Calculated properties

When the F-decorated Σ5(001) twist GB in fcc-Cu (substitutional solute on the Cu site, 3.13 atoms nm⁻²) is calculated with DFT-r2SCAN (remark: the solute changed the boundary's structure), the shortest F-Cu distance is 2.02 Å, the Bader charge of the F solute is -0.77 e and the expansion normal to the boundary, relative to the clean one is -0.02 Å.

When an O atom (neighbours Ga at 1.85 Å (which has 4 O), Ga at 1.87 Å (3 O), Zn at 1.93 Å (4 O); 2.94 Å from the defect) at an O vacancy holding one H (charge -1; as H on metal; the missing O was bonded to 3 Ga; nearest metals Ga at 1.7 Å, Ga at 1.8 Å, Ga at 2.2 Å, Zn at 2.9 Å and Ga at 3.1 Å) in amorphous Ga-Zn mixed oxide with a molar Ga-to-Zn ratio of 2:1 is calculated with DFT-r2SCAN (remark: not checked against measurements; a learned potential made the glass; metals trap two of the electrons; without the cell's charged background, about 0.2 eV higher per unit of positive charge; with the core hole its sign may differ), the initial-state O 1s binding-energy shift (relative to its element's mean in the defect-free film) is -0.43 eV and the initial-state O 1s binding-energy shift (relative to the same atom without the defect) is -0.48 eV.

We ran ωB97M-V/SMD//B3LYP-D4 on the wet-etch reaction in which aqueous NH2O⁻ breaks the Ge-Ge bond of germanium modeled as a Ge(GeH3)3-GeH3 cluster (direct mechanism with no adduct intermediate, 3 additional explicit waters, etchant concentration 1 mol/L) (remark: this method missed its lab check; ωB97M-V's barriers for Ge and SiGe are far above those from measured etch rates) and found that its Gibbs energy barrier at 25 °C (largest rise from the reactants or any minimum reached first) is 130.6 kJ/mol, its log10 of the Eyring rate per bond in s⁻¹ (25 °C, 1 mol/L of etchant) is -10.1 and its log10 of the second-order Eyring rate constant per bond in L mol⁻¹ s⁻¹ (25 °C, dilute limit) is -10.1.

When Be on Ga's site next to F on O's site in β-Ga2O3 (space group C2/m) (charge +1, spin 1/2, on the Ga site with 4 O at a mean 1.84 Å and the O site with 3 Ga at a mean 1.91 Å, about C1 symmetry, nucleus: F with 1 Be at 1.71 Å, part of the defect, 2.63 Å from the atom with the most spin) is calculated with DFT-HSE06 (remark: in a test radical the isotropic part was over 25% off the all-electron value), the isotropic ¹⁹F hyperfine coupling a is 8.15 MHz and the axial ¹⁹F hyperfine coupling b (A∥ = a + 2b) is 18.3 MHz.

When the (H_i + Ga_Mg) complex in MgO (magnesium oxide) (charge +1, spin 1/2, about C4v symmetry, nucleus: Mg with 6 O at 2.04 to 2.20 Å and 1 H at 2.28 Å, 2.28 Å from the atom with the most spin, mean of 4 alike) is calculated with DD-PBE0 on HSE06 geometries (remark: this charge is never the stable one), the quadrupole coupling eQVzz/h of ²⁵Mg is -4.08 MHz and the net spin on the atom (in its Voronoi cell) is -0.001 electrons.

We ran DFT-PBEsol on substitutional P_Al at the coincidence boundary between NiAl (110) and N-terminated wz-AlN (000-1) (solute coverage 1 atom per 0.93 nm², 8:11 coincidence cell, 12.4° rotation, AlN strained 3.7% and -2.7%) (remark: the same calculation in r2SCAN missed its lab check; an idealized interface, with no sites tried inside the AlN; the conductor would break within itself first) and found that its Rice-Wang change in the work of separation per solute atom (negative if embrittling) (solute on the NiAl fracture surface) is -0.78 eV.

When a near-interface Si_C defect in Al2O3/4H-SiC(0001) (4H-SiC(000-1) C face against Al2O3, interface 2, 5.8 Å into the 4H-SiC, 4 Si nearest neighbours) is calculated with DFT-HSE06 (remark: one site in one model; this method missed its lab check), the vertical level above valence band of 4H-SiC (charge +1 to 0) is 0.70 eV, the relaxation energy after the vertical transition (charge +1 to 0) is 0.38 eV, the vertical level above valence band of 4H-SiC (charge 0 to +1) is 0.03 eV, the relaxation energy after the vertical transition (charge 0 to +1) is 0.30 eV and the mass-weighted displacement ΔQ between the charge states (+1/0) is 1.0 amu^½ Å.

We ran r²SCAN+rVV10//rev-vdW-DF2 on the elementary step NH3* + I* → NH2* + HI* on Si/Ti-terminated Ti5Si3(0001) (remark: not checked against measurements; run without spin, with rev-vdW-DF2's change with spin added; the program warned about an electronic state) and found that its reaction energy (each species adsorbed separately) is 1.95 eV.

When one Br atom captured by the Al monovacancy in TiAl (titanium aluminide) (space group P4/mmm, #123) is calculated with PBEsol on rescaled r²SCAN geometries (remark: not checked against measurements; run without spin, though r2SCAN would give the crystal moments), the log10 of the vacancies per host atom needed to trap half of the Br (100 °C) is -60.2, the log10 of the vacancies per host atom needed to trap half of the Br (400 °C) is -34.1 and the log10 of the vacancies per host atom needed to trap half of the Br (800 °C) is -22.0.

We ran r²SCAN+rVV10 on antipolar orthorhombic (Pbca) HfO2 doped with 12.5 cat.% Gd, charge-compensated by oxygen vacancies on 3.12% of the O sites (epitaxial constraint: polar phase (001), biaxial strain -2%, orientation of lowest energy for this phase, 1 SQS, Hf28Gd4O62) and found that its volume per cation site is 33.75 Å³ and its mean in-plane stress (positive if tensile) is -1.8 GPa.

When the etch reaction GaF3(s) + 2 N2H4(g) → GaF3(N2H4)2(g) of bulk GaF3 (space group R-3c) is calculated with RPBE//r²SCAN+rVV10 (remark: only r2SCAN+rVV10 has a lab check's verdict), the overall reaction energy per atom removed is -0.78 eV.

We ran DFT-HSE06 on an O atom (bonded to 2 Al at 1.69 to 1.82 Å and 1 Ga at 1.84 Å; 3.2 Å from the defect's centre; 0.1 Å into the amorphous Al2O3 from the interface) at an O vacancy with added F (charge +1; 0.7 Å into the amorphous Al2O3 from the interface) in a stack of amorphous Al2O3 on amorphous InGaZnO4 (remark: one small model of the interface; includes a wider rearrangement of the stack) and found that its intrinsic-atomic-orbital (IAO) charge of O (ground state) is -0.85 e.